WC (No. 187), unsupported Ø 0.6 nm nanowire with [2$\bar{1}$$\bar{1}$0] axial orientation, made, 8-atom W$_4$C$_4$ repeat unit, axial transport at 300 K | DFT-r2SCAN (remark: not checked against measurements) | ballistic conductance (Fermi level shifted by -0.2 eV) 3.77 G₀ | ballistic conductance (Fermi level shifted by -0.1 eV) 4.45 G₀ | ballistic conductance (Fermi level shifted by +0.1 eV) 3.60 G₀ | ballistic conductance (Fermi level shifted by +0.2 eV) 2.26 G₀